- GaN, (110) film, about 8 Å thick, with Al for the outermost Ga: DFT-PBE theoretical energy gap 1.42 eV
- CoNiGeSi [P21], (001) surface, 13.8 Å film: DFT (LDA) theoretical energy gap 0.00 eV
- Bi₄GeSnTe₈ [C2/m, no. 12], two-dimensional crystal, 2 monolayers: PBE0@PBE theoretical energy gap 1.41 eV
- Ga3As2Sb [Cc], (010) surface, 7.1 Å film: HSE06@PBE theoretical energy gap 1.46 eV
- Se [P3₁21, no. 152]: PBE+D3(BJ) theoretical energy gap 0.44 eV; vs measured: band gap 1.86 eV
- HfSSe [P3m1]: GLLB-SC theoretical energy gap 1.30 eV
- pyrite-type PtSb2 [Pa-3], (001) surface, 13.1 Å film: DFT-PBE (remark: doubtful: the gap is so narrow that the bands may be crossed or inverted) theoretical energy gap 0.05 eV; vs measured: bulk PtSb2 (Pa-3): band gap 0.1 eV (indirect, approximate, optical absorption)
- karrooite (MgO₅Ti₂) [Cmcm, no. 63], (001) slab, 10.0 Å thin film: revTPSS theoretical energy gap 2.42 eV; vs measured: bulk MgO5Ti2 (pseudobrookite, Cmcm): band gap 3.4 eV